## ordered Mg₀.₅Hg₀.₅PbAs₂ (No. 82)
WC results
volume: 30.1 Å³/atom

## SrMgAg₂Au₃ (No. 5)
MACE-MPA-0 (machine-learned potential) results
bulk modulus: 69 GPa

## Co₂ZrSi₂ (No. 139), ε_[100] = -1%, uniaxial
PBEsol results
volume: 13.1 Å³/atom

## C₁₆H₈F₆O₆S₂ (No. 2), at a pressure of 6 GPa
mTASK results
calculated band gap: 2.17 eV